tin monoselenide (SnSe), 2D form, isotropic in-plane strain of +2.4%
functional: DFT (PBE)
lowest optical phonon frequency at Γ (imaginary shown as negative): 47.86 cm^-1